Computed values

Calculations on Ba₈Sb₄H₂O (I4/mmm, no. 139) with HSE06 hybrid DFT yield a calculated E_g (direct) of 1.14 eV. Calculations on a (0001)-oriented surface of Fe-Co compound FeCo₆ (R-3, no. 148) with r2SCAN meta-GGA yield a r2SCAN-calculated energy of nondissociative adsorption of N₂ of -0.35 eV. Calculations on a Ni_Ga center in GaTaO₄ (gallium tantalum oxide) (Pnc2, no. 30) with r2SCAN, against HSE06's band edges yield a donor transition level below the conduction band minimum of 3.57 eV, an acceptor ionization energy ΔE_A from the valence band edge of 1.66 eV and a depth ΔE of the deepest defect level from the closer of E_c and E_v of 1.66 eV. Calculations on Ho2GaSe (Cmcm) with r2SCAN meta-GGA yield a crystal density of 8.57 g/cm^3, a decomposition energy (negative if stable) of -11 meV/atom and a DOS at E_F of 0.36 per eV per atom. With rev-vdW-DF2, we obtain for Pt₁₁ZrS₂₄ (platinum zirconium sulfide) (R-3, no. 148) (species: O2) an exothermicity of the O₂ uptake reaction of 6.00 eV per molecule and a relative mass taken up as O₂ in the first step of 1.0 %. Calculations on SrGeTeO₆ (P312, no. 149) with LAK yield a calculated smallest vertical gap minus band gap with the Lebeda–Aschebrock–Kümmel (LAK) functional of 0.21 eV. With r2SCAN meta-GGA, we obtain for a (0 0 1)-oriented alpha-ZrSi surface (Pnma, no. 62) an E_surf of 1.9 J/m^2. With HSE06 hybrid DFT, we obtain for HgAg₂SiTe₃Se (Cm, no. 8) a valence band complexity factor N_v*K* from HSE06 of 1.3, a m_h* in the lightest direction (HSE06) of 0.16 mₑ, a largest principal hole effective mass (HSE06) of 1.07 mₑ, a HSE06 minimum direct VB1–VB2 splitting near the VBM of 0.20 eV, an assured valence-band Fermi surface complexity factor N_v*K* from HSE06 of 1.3 and an assured DOS mass m_d* for holes from HSE06 of 0.35 mₑ. With r2SCAN meta-GGA, we obtain for Ce₆TaO₁₂ (cerium tantalum oxide) (R-3, no. 148) (remark: the magnetic order is undecided) a magnetic moment per atom of 0.3 μB per atom. Calculations on the Zr-Ga compound Zr₆₃Ga (Im-3m, no. 229) (no spin) with r2SCAN meta-GGA yield a formation energy per atom of 0.1 eV/atom. Calculations on the (0001) surface of HfZr3 (P63/mmc) with r2SCAN meta-GGA yield an E_vac − E_F of 4.3 eV. With r2SCAN+rVV10, we obtain for a (0 0 1)-oriented surface of Dy₄Ni₃Ge (dysprosium nickel germanide) (Pmm2, no. 25) (no spin) an E_surf of 1.1 J/m^2. With r2SCAN+rVV10, we obtain for the (110) surface of BeTe (F-43m) an ionization energy (IE) calculated with a semilocal XC functional of 5.43 eV and an electron affinity (semilocal DFT) of 3.14 eV. With HSE06 hybrid DFT, we obtain for Si a magnetic moment per atom of 0.0 μB per atom. Calculations on Ag2ZrTe3 (C2/m) with r2SCAN meta-GGA yield a compression modulus of 36 GPa. With HSE06 hybrid DFT, we obtain for CdBeS₂ (cadmium beryllium sulfide) (I-42d, no. 122) a calculated bandgap energy of 3.5 eV. Calculations on a neutral V_O center in La₂NiSnO₆ (lanthanum nickel tin oxide) (P2₁/c, no. 14) (O-rich) with r2SCAN meta-GGA yield a formation energy E_f of 4.7 eV. Calculations on the Cu-Al-Sn compound Cu₄₈AlSn₁₅ (Fmm2, no. 42) (temperature: 300) with PET-OMAD, anharmonic (SCPH), on a structure that the potential relaxed and DFT didn't yield a static ω_min in the supercell (SCPH, ML potential, T = 300 K) of 31 1/cm, a SCPH static frequency of the lowest cell-doubling phonon at 300 K with an MLIP of 31 1/cm, an anharmonicity measure σ including zero-point motion at 300 K from SCPH with a machine-learned potential of 0.34, a vibrational free energy F_vib at T = 300 K (SCPH, ML potential) of -35.8 meV/atom and a degree of anharmonicity σ at 300 K from SCPH with a machine-learning interatomic potential, neglecting zero-point vibrations of 0.34. With r2SCAN+rVV10, we obtain for a (1 0 1)-oriented surface of AgMgGaTe₃ (silver magnesium gallium telluride) (Cc, no. 9) an E_surf of 0.4 J/m^2. Calculations on a neutral Al vacancy in AgAlTe2 (I-42d) with r2SCAN+rVV10 yield a total magnetic moment change ΔM upon vacancy formation of 1.77 μ_B. Calculations on Sc₇CrV₈O₃₂ (scandium chromium vanadium oxide) (C2, no. 5) with r2SCAN meta-GGA yield a compression modulus of 156 GPa. Calculations on La4S3I (P63/mmc) with r2SCAN meta-GGA yield a G of 32 GPa and a modulus of elasticity of 82 GPa. Calculations on scheelite-type HfGeO₄ with HSE06 hybrid DFT yield a magnetic moment per atom of 0.0 μB per atom. Calculations on FeB₄ (iron boride) (Pnnm, no. 58) with r2SCAN meta-GGA (remark: the magnetic order is undecided) yield a largest site-resolved magnetic moment of 0.13 μ_B, a magnetisation μ_0M of 0.06 T, an abs(P(E_F)) of 58 % and a min(E_non-FM) − E_FM of 2 meV per magnetic atom. With r2SCAN meta-GGA, we obtain for a neutral V_S center in Ga₂BaGeS₆ (P3, no. 143) a total magnetic moment change ΔM upon vacancy formation of 0.00 μ_B. Calculations on a neutral V_Hf center in Hf-Cu-Ga compound Hf₃Cu₄Ga₄ (Immm, no. 71) with r2SCAN meta-GGA yield a total magnetic moment change ΔM upon vacancy formation of 0.00 μ_B. Calculations on the Pr-Au-Pb compound PrAuPb (P6₃/mmc, no. 194) with r2SCAN meta-GGA yield a formation energy per atom of -0.7 eV/atom. With r2SCAN meta-GGA, we obtain for Ca₂PtRhO₆ (calcium platinum rhodium oxide) (C2/m, no. 12) a formation energy per atom of -1.9 eV/atom. With r2SCAN+rVV10, we obtain for a (1 0 2)-oriented ordered Cd₀.₅Zn₀.₅Te surface (I-42d, no. 122) an E_surf of 0.4 J/m^2. With r2SCAN+rVV10, we obtain for the Ti-Cu-Bi compound Ti₅CuBi₃ (P6₃/mcm, no. 193) a magnetic moment per atom of 0.0 μB per atom. With r2SCAN+rVV10, we obtain for MnGeTe3 (R-3) a volume per atom of 28 Å^3/atom. With r2SCAN, by a search for non-collinear orders, we obtain for the Mn-Ni compound Mn₂Ni (Pnma, no. 62) a total magnetization from a noncollinear calculation of 0.00 μB per formula unit.